Task: estimate the ωB97M-V/C-PCM//B3LYP-D4 result for attack of two HF on the B–O bond of BF<sub>2</sub>-OSi(OH)<sub>3</sub> (borosilicate glass cluster model) in water (3 further explicit waters, etchant at 1 mol/L, its parts already together, associative path) (remark: this method missed its lab check; no saddle was found, so a constrained structure stands in for it).
Answer: Gibbs energy of the third transition state relative to the separated reactants (B-O breaks, 25 °C) 53.1 kJ/mol

Task: estimate the HSE06 result for Al replacing Zr near the interface of an amorphous ZrO<sub>2</sub> layer on amorphous Al<sub>2</sub>O<sub>3</sub> (2.7 Å into the amorphous ZrO2 from interface 1, at a site bonded to 8 O) (remark: one site in one model).
Answer: net spin moment (charge state -1) 0.00 μB, length of the Al atom's shortest bond, to O (charge state -1) 1.773 Å and intrinsic atomic orbital (IAO) charge of the Al atom (charge state -1) 1.23 e

Task: estimate the r2SCAN+rVV10 result for a Hf<sub>0.5</sub>Zr<sub>0.5</sub>O<sub>2</sub>(001) thin-film capacitor (polar Pca2_1 phase) with NbN(001) electrodes at zero bias (short circuit) (8 cation planes thick, ordered alloy, rock-salt NbN strained to fit the film, abrupt single-domain model, polarization counted from cubic fluorite) (remark: the same calculation in HSE06 missed its lab check; the electrode is strained by up to 6.6%; the film became distorted at an interface).
Answer: electron barrier (interface that the polarization points toward) 1.15 eV

Task: estimate the PBEsol result for the band of the antisymmetric deformation of CH3 bonded to Si (6 modes per cell) at the reacting site after the step S-H* + SiMe3(NMe2) → S-SiMe3* + HNMe2 on Ge(100)-(2×1) with coadsorbed SH and H (one pair per dimer, all SH along one edge of the dimer row) (1.3 nm² cell) (remark: the product may have lower forms).
Answer: harmonic wavenumber (intensity-weighted mean) 1371 cm-1

Q: What does r2SCAN+rVV10 give for the band of the skeletal bend at C bonded to As and three C (mixed with the rock of CH3 bonded to C; the lower in wavenumber of 2 such; 2 modes per cell) at the reacting site after the step AsH2C(CH3)3(g) → AsHC(CH3)3* + H* (at two bonded surface atoms (bare Al and bare As)) on clean AlAs(110) slab (1.4 nm² cell) (remark: the product may have lower forms)?
A: The harmonic wavenumber (intensity-weighted mean) is 389 cm-1 and the harmonic wavenumber with D in place of H is 325 cm-1.

Task: estimate the DD-PBE0 on r2SCAN geometries result for an extra Co atom in hydrogenated amorphous silicon carbonitride (SiCN:H) with 21% H (charge +2, Fermi level at mid-gap, mean over cells' lowest sites) (remark: not checked against measurements; the glass is a bond-switching model; the guest binds to a flaw of the glass in some cells; the glass settled further in some cells).
Answer: solution energy (against a free Co atom) -1.52 eV

Q: What does r2SCAN give for the phosphorus–phosphorus complex (PIn–PIn) in indium monophosphide (charge -2, C1 symmetry, local vibrational mode: the 4th highest of 10 found about its light atoms) (remark: further local modes may be missing)?
A: The share of the mode's kinetic energy (on a P 2.22 Å from the defect's P) is 0.34, the share of the mode's kinetic energy (on a P 2.17 Å from the defect's P) is 0.20, the share of the mode's kinetic energy (on the other of the defect's two P) is 0.15, the share of the mode's kinetic energy (on one of the defect's two P) is 0.15, the share of the mode's kinetic energy (on a P 2.25 Å from the defect's P) is 0.11 and the share of the mode's kinetic energy (on a P 2.23 Å from the defect's P) is 0.02.

Task: estimate the HSE06 (relaxed in HSE06) + transition-state theory with r2SCAN prefactors result for F on O's site in amorphous In-Zn oxide (In:Zn = 1:1) (mean over sites) (remark: a learned potential made the glass; not checked against measurements; a lower hop is often missed; one hop doesn't show how mobile it is).
Answer: log10 of the lowest-barrier hop's rate per second (charge +1, F moves to another place, at 100 °C) -10.8, log10 of the lowest-barrier hop's rate per second (charge +1, F moves to another place, at 250 °C) -4.0 and log10 of the lowest-barrier hop's rate per second (charge +1, F moves to another place, at 400 °C) -0.1

Task: estimate the RPBE//r2SCAN+rVV10 result for the reaction SiH3* → SiH2* + H* (decomposition of an adsorbed fragment; the group's H moves to a surface Si atom that is bonded to its site) at the two atoms of one dimer (Si-SiH3 and bare Si) on otherwise H-covered 3C-SiC(001)-2×1 (1.52 nm² cell) (remark: not checked against measurements).
Answer: reaction energy 0.09 eV

Task: estimate the RPBE on rescaled r2SCAN geometries result for the bound vacancy–bromine pair in copper in Fm-3m (Br next to 12 Cu, including the vacancy's formation, Br taken from Br2 gas) (remark: not checked against measurements).
Answer: solution energy (without zero-point energy) 2.21 eV and solution energy (with zero-point energy from r2SCAN) 2.22 eV

Q: What does r2SCAN+rVV10 give for antipolar orthorhombic Pbca HfO<sub>2</sub> with a lutetium cation fraction of 6.25% and a compensating oxygen-vacancy concentration of 1.56% of O sites (clamped to the polar phase's (111) plane at -2% biaxial strain, in its own lowest orientation, one quasi-random Hf30Lu2O63 cell) (remark: not checked against measurements)?
A: The shortest edge of the pseudocubic cell is 4.966 Å, the middle edge of the pseudocubic cell is 5.038 Å and the longest edge of the pseudocubic cell is 5.190 Å.

Task: estimate the PBEsol on HSE06 geometries result for the aluminum–hydrogen complex (Al<sub>Ti</sub>–H<sub>i</sub>) in rutile (titanium(IV) oxide) (charge +1, spin 1/2, about C1 symmetry, nucleus: H with 1 O at 0.98 Å, part of the defect, 2.89 Å from the atom with the most spin).
Answer: isotropic ¹H hyperfine coupling a 0.61 MHz, axial ¹H hyperfine coupling b (A∥ = a + 2b) 1.69 MHz and net spin on the atom (in its Voronoi cell) 0.000 electrons